Crystal  Symmetry  System  Method  Remark  Substitution energy [eV]
Hg2Zn5S6Te  R3m  F substituting for S (site 2 of 6), 1 in 18  SevenNet-0 (machine-learned potential)  -  -1.77
C15 Laves phase TaV2  -  substitutional Sb impurity at the vanadium site (Sb_{V}), 1-in-16 replacement  HSE  -  -1.28
C3NS4Y8  R-3m  substitutional P impurity at the S site (P_{S}) (site 2 of 2), 1-in-8 replacement  HSE  -  1.61
AgHf2NZr  P2/m  substitutional As impurity at the N site (As_{N}), 1-in-6 replacement  TM  doubtful: it includes the strain energy of another functional's geometry  5.52
Cd2HgS2Se  Imm2  substitutional P impurity at the Se site (P_{Se}), 1-in-5 replacement  r²SCAN+D3(BJ)  doubtful: it includes the strain energy of another functional's geometry  1.94
CGaV2  P6_3/mmc  substitutional F impurity at the C site (F_{C}), 1-in-8 replacement  r²SCAN  -  0.55
chalcostibite CuS2Sb  -  substitutional Cr impurity at the Cu site (Cr_{Cu}), 1-in-8 replacement  HSE  doubtful: it includes the strain energy of another functional's geometry  0.06
rock-salt CTi  Fm-3m  substitutional Ag impurity at the Ti site (Ag_{Ti}), 1-in-16 replacement  r²SCAN  -  7.53
Ca3SiO  Imma  P substituting for Si, 1 in 8  N12  doubtful  -0.82
D022 VPd3  I4/mmm  Sn substituting for Pd (site 2 of 2), 1 in 24  GGA-PBEsol  -  -0.40
GeO4Sn  Cmmm  substitutional Fe impurity at the Ge site (Fe_{Ge}), 1-in-8 replacement  r²SCAN  -  1.78
CoCuGaO4  Imma  substitutional Rh impurity at the Co site (Rh_{Co}), 1-in-4 replacement  r²SCAN+rVV10  not the ground state; doubtful  2.94